Computed values

Q: What does RPBE-D3//r2SCAN+rVV10 give for acetylacetone (enol) adsorbed on fluorinated hexagonal La2O3(0001), with 15.0 F per nm² (coverage 0.83 per nm², intact) (remark: not checked against measurements; one of several forms of this termination; the surface is metastable, as it has a lower form)?
A: The binding energy to the surface (negative if bound) is -0.91 eV.

Q: What does HSE06-D3//r2SCAN+rVV10 give for W(CO)6 adsorbed on a freestanding MoS2 monolayer with one S vacancy per 16 top-layer S sites (undissociated, 0.72 molecules/nm²) (remark: not checked against measurements; at best metastable, as a reacted form is lower in r2SCAN+rVV10)?
A: The binding energy to the surface (negative if bound) is -0.71 eV.

Task: estimate the ωB97M-V//r2SCAN+rVV10 result for aniline adsorbed on bare amorphous Al2O3 (undissociated, 0.90 molecules/nm²) (remark: not checked against measurements; one small patch, and a learned potential made the glass).
Answer: binding energy to the surface (negative if bound) -1.88 eV

Q: What does rev-vdW-DF2 give for Mo((CH3)3CN)2Cl2 adsorbed on Mo(110) precovered with 9.1 CO per nm² (1.75 nm² surface supercell) (remark: this method missed its lab check on clean surfaces; the surface itself rearranges; the layer rearranges into a higher form than its reference, and a lower one may exist; it may split as it lands; a ligand has nearly left the adsorbed molecule)?
A: The ΔE_ads (negative for stable adsorption) is -2.47 eV.

Q: What does r2SCAN+rVV10//rev-vdW-DF2 give for adsorbed Ni(CO)4 on the Ni-terminated δ-phase Ni2Si(100) slab (lattice parameters b < a < c) with a preadsorbed Si coverage of 13.4 nm⁻² (1.05 nm² surface supercell) (remark: the same calculation in rev-vdW-DF2 missed its lab check on clean surfaces; the surface itself rearranges)?
A: The ΔE_ads (negative for stable adsorption) is -1.44 eV.

Q: What does rev-vdW-DF2 give for Si2H6 adsorbed on the mixed cobalt/silicon-terminated (100) face of CoSi already covered with 8.5 chlorine atoms per square nanometer (1.17 nm² surface supercell) (remark: this method missed its lab check on clean surfaces; the surface itself rearranges; it may split as it lands)?
A: The ΔE_ads (negative for stable adsorption) is -0.30 eV.

Task: estimate the RPBE-D3//r2SCAN+rVV10 result for Cl2 adsorbed on hydroxylated monoclinic HfO2(-111), with 2.3 terminal OH, 2.3 bridging OH and 2.3 H2O per nm² (coverage 0.76 per nm², intact) (remark: not checked against measurements).
Answer: binding energy to the surface (negative if bound) -0.53 eV

Task: estimate the r2SCAN+rVV10//rev-vdW-DF2 result for RhCl(CO)2 on the (211) surface of rhodium precovered with 7.5 CO species per nm² (1.07 nm² surface supercell) (remark: the same calculation in rev-vdW-DF2 missed its lab check on clean surfaces; the slab's lower magnetic state isn't used).
Answer: ΔE_ads (negative for stable adsorption) -4.00 eV

Q: What does RPBE//rev-vdW-DF2 give for adsorbed RuCl4 on Ru(0001) with preadsorbed Zn at 15.7 atoms/nm² (1.02 nm² surface supercell) (remark: the same calculation in rev-vdW-DF2 missed its lab check on clean surfaces)?
A: The ΔE_ads (negative for stable adsorption) is -1.88 eV.

Task: estimate the rev-vdW-DF2//r2SCAN+rVV10 result for NH2 on clean monoclinic WO3(001) (undissociated, 0.92 molecules/nm²) (remark: not checked against measurements).
Answer: binding energy to the surface (negative if bound) -1.22 eV

Q: What does rev-vdW-DF2 give for CO adsorbed on the Al(CH3)-precovered (6.8 nm⁻²), Al/Ir-terminated IrAl(110) surface (1.02 nm² surface supercell) (remark: this method missed its lab check on clean surfaces)?
A: The ΔE_ads (negative for stable adsorption) is -0.59 eV and the adsorption energy penalty vs. the clean surface (positive = weaker binding) is 1.60 eV.

Q: What does RPBE-D3//r2SCAN+rVV10 give for SiMe3(NHSiMe3) adsorbed on a free monolayer of WS2 (undissociated, 0.72 molecules/nm²) (remark: not checked against measurements)?
A: The binding energy to the surface (negative if bound) is -0.68 eV.

Task: estimate the rev-vdW-DF2 result for adsorbed HI on Al-terminated RuAl(100) carrying 13.0 pre-adsorbed O per nm² (1.07 nm² surface supercell) (remark: this method missed its lab check on clean surfaces; the surface itself rearranges; the layer rearranges into a lower form than its reference; the layer has a lower arrangement that the search missed; may include a further rebuilding of the surface).
Answer: ΔE_ads (negative for stable adsorption) -0.34 eV and adsorption energy penalty vs. the clean surface (positive = weaker binding) 0.02 eV

Q: What does r2SCAN+rVV10 give for WF6 adsorbed on fluorinated rutile GeO2(110) with 5.6 terminal and 5.6 bridging F per nm² (undissociated, 0.93 molecules/nm²) (remark: not checked against measurements; depends on the slab's thickness)?
A: The binding energy to the surface (negative if bound) is -0.35 eV.

Q: What does r2SCAN+rVV10//rev-vdW-DF2 give for Si3H8 adsorbed on Si-terminated MnP-type RhSi(011) (axes b < a < c) precovered with 4.4 CH2CHCH2 per nm² (1.58 nm² surface supercell) (remark: the same calculation in rev-vdW-DF2 missed its lab check on clean surfaces)?
A: The ΔE_ads (negative for stable adsorption) is -0.48 eV.

Q: What does optB88-vdW//rev-vdW-DF2 give for W(CH3)6 adsorbed on the W-precovered (18.5 nm⁻²), Si-terminated (112) surface of tetragonal WSi2 (1.24 nm² surface supercell) (remark: the same calculation in rev-vdW-DF2 missed its lab check on clean surfaces; an adsorbed state may be short-lived; it may split as it lands; the layer is metastable)?
A: The ΔE_ads (negative for stable adsorption) is -4.08 eV.

Q: What does optB88-vdW//rev-vdW-DF2 give for AlH3(N(CH3)3) adsorbed on Al-terminated Al3Ta(110) precovered with 17.9 Ta per nm² (1.4 nm² cell) (remark: the same calculation in rev-vdW-DF2 missed its lab check on clean surfaces; a bond is so stretched that an adsorbate may be little more than its pieces; an adsorbed state may be short-lived; it may split as it lands)?
A: The ΔE_ads (negative for stable adsorption) is -4.03 eV and the adsorption energy penalty vs. the clean surface (positive = weaker binding) is -2.50 eV.

Task: estimate the rev-vdW-DF2//r2SCAN+rVV10 result for MoO2Cl2/H:4H-SiC(000-1), with each top-layer C bonded to a single H (undissociated, 1.02 molecules/nm²) (remark: not checked against measurements; the gap nearly closes, so it's sensitive to the cell and method).
Answer: binding energy to the surface (negative if bound) -0.36 eV

Q: What does rev-vdW-DF2//r2SCAN+rVV10 give for aniline adsorbed on bare Ge(111), with adatoms and rest atoms (2×2) (undissociated, 0.60 molecules/nm²) (remark: the same calculation in r2SCAN+rVV10 missed its lab check; a bond of the surface opens)?
A: The binding energy to the surface (negative if bound) is -0.67 eV.

Q: What does RPBE//rev-vdW-DF2 give for I_ad on the Si-terminated CoSi2(111) slab already carrying 9.0 Cl adatoms per nm² (1.12 nm² surface supercell) (remark: the same calculation in rev-vdW-DF2 missed its lab check on clean surfaces; the surface itself rearranges; the layer rearranges into a higher form than its reference, and a lower one may exist; may include a further rebuilding of the surface)?
A: The ΔE_ads (negative for stable adsorption) is -0.28 eV and the adsorption energy penalty vs. the clean surface (positive = weaker binding) is 1.69 eV.

Q: What does RPBE//rev-vdW-DF2 give for SiH3CH3 adsorbed on Ni/Si-terminated NiSi(111) precovered with 2.6 PF3 per nm² (1.16 nm² cell) (remark: the same calculation in rev-vdW-DF2 missed its lab check on clean surfaces)?
A: The ΔE_ads (negative for stable adsorption) is 0.36 eV and the adsorption energy penalty vs. the clean surface (positive = weaker binding) is 0.21 eV.

Q: What does r2SCAN+rVV10 give for Ta(NMe2)5 adsorbed on hydroxylated β-Ga2O3(010), with 5.8 terminal OH and 5.8 bridging OH per nm² (undissociated, 0.73 molecules/nm²) (remark: not checked against measurements)?
A: The binding energy to the surface (negative if bound) is -1.16 eV.

Task: estimate the r2SCAN+rVV10//rev-vdW-DF2 result for MoOCl4 adsorbed on the Cl-precovered (6.5 nm⁻²), Si-terminated (112) surface of tetragonal MoSi2 (1.24 nm² surface supercell) (remark: the same calculation in rev-vdW-DF2 missed its lab check on clean surfaces; the surface itself rearranges; the layer rearranges into a higher form than its reference, and a lower one may exist; an adsorbed state may be short-lived; may include a further rebuilding of the surface).
Answer: ΔE_ads (negative for stable adsorption) -1.50 eV

Q: What does RPBE-D3//r2SCAN+rVV10 give for O2 adsorption complex on hydroxylated m-ZrO2(-111) (2.3 terminal OH/nm², 2.3 bridging OH/nm², 2.3 H2O/nm²) (undissociated, 0.75 molecules/nm²) (remark: not checked against measurements)?
A: The binding energy to the surface (negative if bound) is -0.10 eV.

Task: estimate the RPBE-D3//r2SCAN+rVV10 result for dicobalt hexacarbonyl tert-butylacetylene adsorbed on Si0.5Ge0.5(100)-(2×1), with one Cl on each dimer atom (undissociated, 0.41 molecules/nm²) (remark: not checked against measurements; one random arrangement of the alloy).
Answer: binding energy to the surface (negative if bound) -0.55 eV

Q: What does HSE06-D3//r2SCAN+rVV10 give for RuO4 adsorbed on GaN(0001) with OH on 3/4 of the top Ga atoms and H2O on the remaining 1/4 (undissociated, 0.95 molecules/nm²) (remark: not checked against measurements; the slab has an unscreened polarization field; the surface is metastable, as it has a lower form)?
A: The binding energy to the surface (negative if bound) is -0.45 eV.

Task: estimate the RPBE//rev-vdW-DF2 result for SiCl4 adsorbed on an IrSi(011) slab (axes b < a < c), Si-terminated and precovered with 7.6 Si per nm² (1.57 nm² surface supercell) (remark: the same calculation in rev-vdW-DF2 missed its lab check on clean surfaces).
Answer: ΔE_ads (negative for stable adsorption) 0.27 eV and adsorption energy penalty vs. the clean surface (positive = weaker binding) -0.01 eV

Task: estimate the r2SCAN+rVV10 result for N2H4 on fluorinated cubic bixbyite Y2O3(111) with F_br at 3.1 nm⁻² (undissociated, 0.52 molecules/nm²) (remark: not checked against measurements).
Answer: binding energy to the surface (negative if bound) -1.42 eV

Task: estimate the RPBE//rev-vdW-DF2 result for cyclo[C(CH2)CHCHCHCH] adsorbed on Si-terminated ZrSi2(021) (axes c < a < b) (remark: the same calculation in rev-vdW-DF2 missed its lab check).
Answer: ΔE_ads (negative for stable adsorption) -1.07 eV and formation energy ΔEf with respect to gaseous CH4 and H2 7.37 eV

Q: What does rev-vdW-DF2//r2SCAN+rVV10 give for SiH3(NiPr2) adsorbed on Si(111)-(1×1)-Cl with monolayer Cl termination of the top Si atoms (undissociated, 0.87 molecules/nm²) (remark: not checked against measurements; the gap nearly closes, so it's sensitive to the cell and method)?
A: The binding energy to the surface (negative if bound) is -0.40 eV.

Task: estimate the HSE06-D3//r2SCAN+rVV10 result for EtOH adsorbed on diamond(111), with one H on each top C atom (coverage 1.14 per nm², intact) (remark: not checked against measurements).
Answer: binding energy to the surface (negative if bound) -0.24 eV

Q: What does r2SCAN+rVV10 give for Hf(NMe2)4 adsorbed on TiN(111), with a full layer of F in the places of the next N (undissociated, 1.08 molecules/nm²) (remark: not checked against measurements; an idealized termination)?
A: The binding energy to the surface (negative if bound) is -0.73 eV.